DFT results

According to r2SCAN+U, monoclinic AgCaCoF₆ in Cc has a magnetic moment per atom of 0.00 Bohr magnetons per atom. According to r2SCAN+U, monoclinic Ba₃Ge₄Mn₂O₁₄ in C2 has a magnetic moment per atom of 0.35 Bohr magnetons per atom. According to r²SCAN, monoclinic Ba₂IrO₆Pb in C2/m has a magnetic moment per atom of 0.00 Bohr magnetons per atom. At the r²SCAN level, La3FeSn in Pm-3m shows a magnetic moment per atom of 0.00 Bohr magnetons per atom. At the r²SCAN level, Gd2PdPt3Sn2 in P3m1 shows a magnetic moment per atom of 1.80 Bohr magnetons per atom. At the r²SCAN level, La2FePtN in P4/mmm shows a magnetic moment per atom of 0.00 Bohr magnetons per atom. According to r2SCAN+U+rVV10, triclinic Cl₆GaK₂Ti in P1̄ has a magnetic moment per atom of 0.00 Bohr magnetons per atom. At the r²SCAN level, LaY2 in C2/m shows a magnetic moment per atom of 0.00 Bohr magnetons per atom. At the r²SCAN level, Cs2AgF5 in P4/mmm shows a magnetic moment per atom of 0.11 Bohr magnetons per atom. At the r2SCAN+rVV10 level, TlAgOsCl6 in C2 shows a magnetic moment per atom of 0.00 Bohr magnetons per atom. According to r²SCAN, tetragonal Ac₂O₅Ru in I4/m has a magnetic moment per atom of 0.00 Bohr magnetons per atom. At the r²SCAN level, tetragonal EuMg₂Si₂ in I4/mmm shows a magnetic moment per atom of 1.44 Bohr magnetons per atom. At the r²SCAN level, RbNaTcF6 in P-31c shows a magnetic moment per atom of 0.33 Bohr magnetons per atom. At the r2SCAN+U level, Mg2CoV2O8 in Cmce shows a magnetic moment per atom of 0.23 Bohr magnetons per atom. At the r2SCAN+U level, monoclinic AcCo₄O₈ in C2/m shows a magnetic moment per atom of 0.00 Bohr magnetons per atom. At the r2SCAN+rVV10 level, monoclinic Ni₂S₃V in P2₁/m shows a magnetic moment per atom of 0.03 Bohr magnetons per atom.